Calculated properties

[r2SCAN] tetragonal LiMn2F5 in #121: density = 3.75 g/cc, formation energy ΔEcp relative to the most competing phases = 436 meV/atom, cohesion energy = 4.08 eV/atom
[r²SCAN+U] orthorhombic Ba2UTiO6 in #71: density = 7.28 g/cc, formation energy ΔEcp relative to the most competing phases = 2 meV/atom
[r2SCAN] cubic NaRa2IO6 in #225: density = 7.56 g/cc, formation energy ΔEcp relative to the most competing phases = -83 meV/atom, cohesion energy = 4.17 eV/atom
[r²SCAN+rVV10] orthorhombic Rb2Ni3Se4 in #69: density = 5.10 g/cc, cohesion energy = 3.77 eV/atom
[r2SCAN] trigonal NbIr2Sn2Sb in #156: density = 11.11 g/cc, formation energy ΔEcp relative to the most competing phases = 76 meV/atom, cohesion energy = 5.39 eV/atom, N(EF) = 0.22 per eV per atom
[PBE] hexagonal TaOsB in #189: density = 16.83 g/cc, formation energy ΔEcp relative to the most competing phases = 70 meV/atom, cohesion energy = 8.08 eV/atom, N(EF) = 0.66 per eV per atom
[r2SCAN] orthorhombic Ca2FeP2 in #72: density = 3.06 g/cc, formation energy ΔEcp relative to the most competing phases = 17 meV/atom, cohesion energy = 4.16 eV/atom
[r²SCAN+rVV10] rhombohedral tantalum ditelluride in #160: density = 8.82 g/cc, formation energy ΔEcp relative to the most competing phases = 23 meV/atom, N(EF) = 0.41 per eV per atom; vs experiment: TaTe2 (phase not stated): density 9.4 g/cm³ (monoclinic)
[r2SCAN] orthorhombic Y2NiAu in #38: density = 8.15 g/cc, formation energy ΔEcp relative to the most competing phases = 26 meV/atom, cohesion energy = 4.72 eV/atom, N(EF) = 0.59 per eV per atom
[r2SCAN] MnGe in P6/mmm: density = 6.35 g/cc, cohesion energy = 3.55 eV/atom
[r²SCAN+rVV10] hexagonal Na2LiAs in #194: density = 2.50 g/cc, formation energy ΔEcp relative to the most competing phases = -4 meV/atom, cohesion energy = 2.38 eV/atom
[r²SCAN+rVV10] NaLiGeS3 in P31: density = 2.46 g/cc, cohesion energy = 3.65 eV/atom
[r2SCAN] rhombohedral Ti2Cu4Al in #166: density = 6.71 g/cc, formation energy ΔEcp relative to the most competing phases = 35 meV/atom, cohesion energy = 4.29 eV/atom, N(EF) = 0.28 per eV per atom
[r²SCAN+U] rhombohedral Cs2NaCoF6 in #166: density = 4.52 g/cc, formation energy ΔEcp relative to the most competing phases = -30 meV/atom
[PBE] cubic CsNbN2 in #227: density = 4.71 g/cc, formation energy ΔEcp relative to the most competing phases = 6 meV/atom, cohesion energy = 5.37 eV/atom
[r²SCAN+rVV10] V2TeSeI2 in Imm2: density = 5.71 g/cc, formation energy ΔEcp relative to the most competing phases = 60 meV/atom, cohesion energy = 3.73 eV/atom
[r²SCAN+U] TaVF7 in R3: density = 5.02 g/cc, formation energy ΔEcp relative to the most competing phases = 30 meV/atom
[r2SCAN] cubic HfRhGe in #216: density = 10.48 g/cc, formation energy ΔEcp relative to the most competing phases = 173 meV/atom, cohesion energy = 5.99 eV/atom, N(EF) = 1.21 per eV per atom
[r2SCAN] CaNb3O6 in Immm: density = 5.65 g/cc, cohesion energy = 6.72 eV/atom
[r2SCAN] Ba4Bi2Te in I4/mmm: density = 4.94 g/cc, formation energy ΔEcp relative to the most competing phases = 314 meV/atom, cohesion energy = 3.27 eV/atom
[r²SCAN+U] trigonal SrNiWO6 in #149: density = 6.00 g/cc, formation energy ΔEcp relative to the most competing phases = 122 meV/atom
[r²SCAN+rVV10] trigonal Gd2GeBr2 in #164: density = 6.16 g/cc, formation energy ΔEcp relative to the most competing phases = -68 meV/atom, cohesion energy = 4.76 eV/atom
[r2SCAN] LaAu2 in P-62m: density = 12.38 g/cc, formation energy ΔEcp relative to the most competing phases = 22 meV/atom, cohesion energy = 4.46 eV/atom, N(EF) = 0.72 per eV per atom
[r2SCAN] monoclinic Ta2SiTe4 in #14: density = 7.81 g/cc, formation energy ΔEcp relative to the most competing phases = -23 meV/atom, cohesion energy = 4.69 eV/atom